Computed values

Within TPSS, Pt substituting for V in tetragonal LaVO4 in I41/amd (25% Pt) is found to have a net spin moment of the cell of 1 μB and a largest spin moment on one atom of 0.418 μB.
Au incorporated on the Cu sublattice in GeCu2O4 in C2/c, #15 (1-in-8 replacement) was studied in SCAN+rVV10 (remark: doubtful: the moment doesn't fit the electron count, so bands are partly filled on this k-mesh), where its net spin moment of the cell equals 0.906 μB and its largest spin moment on one atom equals 0.668 μB.